Computed values

Fe2PtAl3 (No. 123) was studied in LDA, where its density of states within about 0.2 eV of the Fermi energy equals 0.760 states/eV per atom, its spin polarisation of the electronic states near the Fermi level equals -33.80 % and its max. atomic spin moment m_s equals 0.249 μB. Mg4La2PtCd (No. 38) was studied in WC, where its density of states within about 0.2 eV of the Fermi energy equals 0.652 states/eV per atom. LaNiAs (P63/mmc) was studied in r2SCAN, where its density of states within about 0.2 eV of the Fermi energy equals 0.369 states/eV per atom. Within LDA, Sc3CoPt2 (P4/mmm) (at 4 GPa) is found to have a density of states within about 0.2 eV of the Fermi energy of 0.650 states/eV per atom.